{"formula": "SbBr3", "sg": "P63", "xc": "r2SCAN+D3", "electron effective mass [m_e]": 0.86}
{"formula": "NaIn2", "sg": "P63/mmc, No. 194", "xc": "r²SCAN", "density [g/cm³]": 5.28, "cohesive energy [eV/atom]": 2.19, "states at Fermi level [per eV per atom]": 0.352}